Simulation summary

elementary step Al(C2H5)3Cl* → Al(C2H5)3* + Cl* at the Al/Rh-terminated (110) surface of RhAl / rev-vdW-DF2 (remark: this method missed its lab check; the barrier may be too low, as DFT didn't follow the whole path) / activation barrier from the adsorbed reactant 0.36 eV
elementary step SiSiSi* + * → Si2* + Si* on Ru(0001) / optB88-vdW//rev-vdW-DF2 (remark: the same calculation in rev-vdW-DF2 missed its lab check; an adsorbate's atoms are at most weakly bonded to each other) / activation barrier from the adsorbed reactant 0.17 eV
dissociation of adsorbed Al(C2H5)3F into Al(C2H5)3* and F* on Al-terminated Al3Ti(110) / optB88-vdW//rev-vdW-DF2 (remark: the same calculation in rev-vdW-DF2 missed its lab check; only an estimate, as no saddle converged; a reactant or product has no intact minimum) / activation barrier from the adsorbed reactant 0.80 eV
the reaction Al(C2H5)Br2* → AlBr2* + C2H5* on Al-terminated γ-TiAl(110) / RPBE//rev-vdW-DF2 / activation barrier from the adsorbed reactant 0.33 eV / energy of the transition state relative to the gas-phase reactant -0.60 eV
elementary step MoO(CH3)Cl* + * → MoO(CH3)* + Cl* on Mo(110) / RPBE//rev-vdW-DF2 / activation barrier from the adsorbed reactant 0.01 eV
elementary step AlClF* → AlF* + Cl* at the Al/Ir-terminated (110) surface of IrAl / r²SCAN+rVV10//rev-vdW-DF2 (remark: the same calculation in rev-vdW-DF2 missed its lab check) / activation barrier from the adsorbed reactant 0.41 eV
elementary step Rh(C2H5)(CO)2* + * → Rh(C2H4)(CO)2* + H* on Rh(111) / rev-vdW-DF2 (remark: this method missed its lab check; further bonds break past the saddle) / activation barrier from the adsorbed reactant 0.40 eV
the reaction SiHCl* → SiCl* + H* on Co(0001) / r²SCAN+rVV10//rev-vdW-DF2 (remark: the same calculation in rev-vdW-DF2 missed its lab check; the path may rise further; only an estimate, as no saddle converged; further bonds break past the saddle) / activation barrier from the adsorbed reactant 0.31 eV
the reaction CH3CH(CH3)NH2* → CH3CH(CH3)NH* + H* on Ni/Si-terminated NiSi(111) / optB88-vdW//rev-vdW-DF2 (remark: the same calculation in rev-vdW-DF2 missed its lab check) / activation barrier from the adsorbed reactant 0.76 eV / energy of the transition state relative to the gas-phase reactant -0.83 eV
dissociation of adsorbed CH3O into CH3* and O* on Si-terminated CoSi2(111) / rev-vdW-DF2 (remark: this method missed its lab check) / activation barrier from the adsorbed reactant 1.84 eV
reaction Ti(N(CH3)2)(NH2)* → Ti(N(CH3)2)* + NH2* on N/Ti-terminated TiN(100) / RPBE//rev-vdW-DF2 (remark: the saddle has no imaginary mode on a rigid slab) / activation barrier from the adsorbed reactant 2.08 eV
the reaction SiH2F2* → SiH2F* + F* on Si-terminated hexagonal MoSi2(10-11) / rev-vdW-DF2 (remark: this method missed its lab check) / activation barrier from the adsorbed reactant 0.80 eV / energy of the transition state relative to the gas-phase reactant 0.55 eV
Ir–O bond cleavage in adsorbed IrO on Ir(111), leaving Ir* and O* / RPBE//rev-vdW-DF2 (remark: a much lower path may exist) / activation barrier from the adsorbed reactant 2.01 eV
reaction Al(Me-amd)(CH3)2* → Al(CH3)2* + Me-amd* on Ni(111), Me-amd: N,N'-dimethylacetamidinate / rev-vdW-DF2 (remark: this method missed its lab check) / activation barrier from the adsorbed reactant 0.37 eV / energy of the transition state relative to the gas-phase reactant -1.42 eV
SiH2Cl_ads → SiHCl_ads + H_ads on silicon-terminated TiSi2(111) with the C54 structure / rev-vdW-DF2 (remark: this method missed its lab check) / activation barrier from the adsorbed reactant 0.21 eV
SiClN(CH3)2* dissociation into N(CH3)2* + SiCl* on the silicon-terminated (210) surface of TiSi (b < c < a setting) / RPBE//rev-vdW-DF2 (remark: the saddle has no imaginary mode on a rigid slab) / activation barrier from the adsorbed reactant 0.93 eV